First-principles data

formula, symmetry, case, expt., method, remark, mean electron mass [m_e]
Mg2N4SiSn, "I-4, no. 82", -3% (001) biaxial strain, -, DFT (PBEsol), -, 0.26
beta-Sn3N4, P63/m, -, -, r²SCAN+rVV10, -, 0.11
BeO4S, "F-43m, no. 216", -, -, DFT (PBE), -, 0.69
O2Si, "Cc, no. 9", -, "O2Si (amorphous): electron mass = 0.5 m_e (film, tunnelling effective mass, thermally grown thin oxide, Fowler-Nordheim tunnelling)", DFT (r2SCAN), -, 0.55
zinc indium gallium oxide Zn4InGaO7, "P63/mmc, no. 194", -1.2% (0001) biaxial strain, -, DFT (r2SCAN), -, 0.20
silver gallium aluminum oxide Ag2GaAlO4, "C2/m, no. 12", at a pressure of 5 GPa, -, PBE+D3(BJ), -, 0.27
Mo2Se3Te, "Pmm2, no. 25", -2.25% biaxial (010) strain at constant perpendicular cell length, -, PBE+D3(BJ), doubtful, 0.66
In2GaAlP4, I-4, +2% biaxial strain in the (100) plane, -, AM05, -, 0.11
rutile (O2Ti), -, +1.5% biaxial (001) strain at constant perpendicular cell length, "unstrained O2Ti (anatase, I41/amd): electron mass = 1 m_e (smallest effective mass, slightly oxygen-deficient)", DFT (PBEsol), doubtful, 0.83
magnesium titanium oxide Mg2TiO4, "Fd-3m, no. 227", at the lattice parameters of Mg2SiO4, -, DFT (PBE), -, 2.15
In4AlP5, Cm, -1.5% uniaxial strain along [010], -, PBEsol+D3(BJ), -, 0.09
O4SbTa, "Cmmm, no. 65", -, -, revPBE, -, 0.42